We ran r2SCAN+rVV10 with HSE06 band edges on a film of AlP (110) on Sr₃V₂O₈ (011̄2) and found that its valence band offset E_v(AlP) − E_v(Sr₃V₂O₈) is 3.35 eV and its conduction band offset E_c(AlP) − E_c(Sr₃V₂O₈) is 0.387 eV. When NiS (112̄0) on top of MgCl₂ (0001) is calculated with r2SCAN+rVV10 with HSE06 band edges (remark: this method failed a lab check: a barrier's change between two metals on one substrate), the n-type Schottky barrier is 3.63 eV and the p-type Schottky barrier is 3.37 eV. We ran r2SCAN+rVV10 with HSE06 band edges on ZrO₂ (100) (polar orthorhombic hafnia type) covered by Cr (110) and found that its n-type Schottky barrier is 1.28 eV. We ran r2SCAN+rVV10 with HSE06 band edges on a film of cubic CuI (100) on AuI (001) and found that its valence band offset E_v(CuI) − E_v(AuI) is 0.884 eV and its conduction band offset E_c(CuI) − E_c(AuI) is 1.34 eV.